DFT results

Within DFT-PBEsol, the band of the antisymmetric C-H stretch of CH3 bonded to three Ru (one mode per cell) at the reacting site before the step Me* + H* → CH4 (earlier: CH4 dissociates at a bond to H) on Ru(0001) (clean) (1.0 nm² supercell) (remark: not checked against measurements) is found to have a per-cell infrared absorption intensity for light polarized normal to the surface of 0.0 km/mol.
A C atom (bonded to 3 H and Ga, and to Hf of the surface) of intact adsorbed GaMe3 on clean (001) face of HfO2 in the monoclinic phase (θ = 0.95 nm⁻²) was studied in r2SCAN ΔSCF on r2SCAN+rVV10 geometries (remark: its lab check passed, but had no case like this; the surface is metastable, as it has a lower form), where its E_B(C 1s) (adsorbate-free surface E_vac = 0, calibrated to one experimental line) equals 288.96 eV.
Within DFT-HSE06, Ge on Al's site next to Hf on Al's site in wurtzite AlN (space group P63mc) (charge +1, spin 1/2, about C1 symmetry, nucleus: N with 3 Al at 1.89 to 1.91 Å and 1 Ge at 1.92 Å, 1.92 Å from the atom with the most spin) (remark: this charge is never the stable one) is found to have a ¹⁴N isotropic hyperfine coupling constant of 37.6 MHz, an axial part b of the ¹⁴N hyperfine interaction (A∥ = a_iso + 2b) of 3.43 MHz, a C_Q(¹⁴N) of 1.76 MHz, an asymmetry of the EFG tensor of 0.24, a Voronoi spin population of the atom of 0.083 electrons and a PAW-sphere s spin population of the atom of 0.012 electrons.
Within r2SCAN-D4/SMD//B3LYP-D4, Si–H bond oxidation in SiF3-H by aqueous ClO⁻ (3 extra explicit H2O, [etchant] = 1 M, multistep oxidation pathway) (remark: this method missed its lab check; the change with temperature is unreliable; only the oxidant's O transfer was searched, and its Cl transfer may be much faster) is found to have a decadic logarithm of the Eyring–Polanyi rate per bond in s⁻¹ at 80 °C with etchant at 1 mol dm⁻³ of 7.4.